Computed values

Task: estimate the DFT-PBEsol result for the Ge_Al defect (next to 3 As and 1 P) in Al₂PAs [R3m] (biaxial ε_∥ = -1% in (0001) ({111} in cubic indices), 1/14 substitution).
Answer: lattice constant a 3.902 Å, lattice constant c 19.46 Å, mean distance from the doped site to its 4 nearest neighbours 2.421 Å and change in volume per atom 0.203 %

Task: estimate the DFT-HSE06 result for the (100) surface of SrCaTi2O6 [I-42m] (8.1 Å film).
Answer: calculated band gap 4.0 eV